DFT results

CdZn2BeTe4 in I-42m, Sb on Te's site by the study of a defect (r²SCAN+rVV10, along one configuration coordinate) → room-temperature linewidth of the acceptor emission band 0.25 eV, total Huang-Rhys (HR) factor of the defect centre 8.8
FeB3 in C2/m by DFT (r2SCAN) → average volume per atom 7.4 Å³/atom
NdNiO₃ in No. 62 by DFT (r2SCAN) (remark: 4f moments left out) → magnetization M 0.20 μB/atom
BiSbO₃(SeO₄) in No. 147 by r²SCAN+rVV10 → theoretical density 5.75 g/cm³, energy relative to competing phases 46 meV/atom, crystal binding energy relative to isolated atoms 3.96 eV per atom
LiSc₄Zn₅ in No. 12 by DFT (r2SCAN) → K0 72 GPa
KBa₂Pd₂ in No. 194, without spin polarization by DFT (r2SCAN) → calculated Eg 0.00 eV
Rb₂SnTe₃ in No. 2 by hybrid DFT (HSE06) → calculated smallest direct gap 2.01 eV
CrB-type CaSi in No. 63 by DFT (r2SCAN) → theoretical density 2.39 g/cm³, crystal binding energy relative to isolated atoms 3.98 eV per atom, electronic density of states at the Fermi level N(EF) 0.368 per eV per atom [experiment: density = 2.39 g/cm³]
Mn₅FeCr₆N₁₂ in No. 99, neutral V(N) defect by DFT (r2SCAN) → change in net spin moment caused by a single vacancy 0.41 Bohr magnetons
Mg4CuZn4AlSi10P20 in I-4 by DFT (r2SCAN) → average volume per atom 19.6 Å³/atom
Y2NiSi3 in Fddd by DFT-PBEsol → ΔHf -0.93 eV per atom
Mg₂₃RuMo₈O₄₈ in No. 146 by hybrid DFT (HSE06) → ΔHf -2.39 eV per atom